Calculated properties

With r²SCAN, we obtain for a Ga atom (bonded to 5 O; 3.64 Å from the defect) at interstitial H (charge -1; as H on metal; nearest metals In at 1.7 Å, Ga at 2.4 Å, In at 2.6 Å, In at 3.1 Å and In at 3.2 Å) in amorphous InGaZnO4 (remark: such values missed their lab check; a learned potential made the glass; usually not the lowest form at this charge) a quadrupole coupling C_Q of ⁷¹Ga of -21.7 MHz and a field-gradient asymmetry η of 0.88.